{"compound": "HgHfCl₆", "space_group": "#148", "system": "+1.5% uniaxial strain along [0001]", "method": "DFT (PBEsol)", "mean atomic volume [Å³/atom]": 25.1}
{"compound": "Ir2CoNi", "space_group": "C2/m", "system": "-0.75% uniaxial strain along [100]", "method": "HSE06 hybrid DFT", "mean atomic volume [Å³/atom]": 13.1}
{"compound": "AgCuZnSiTe3Se", "space_group": "P1", "method": "PET-OMat-S (machine-learned potential)", "mean atomic volume [Å³/atom]": 27.5}
{"compound": "Ca₂Mg₃Al", "space_group": "#166", "method": "PET-OMAD-S (machine-learned potential)", "mean atomic volume [Å³/atom]": 25.6}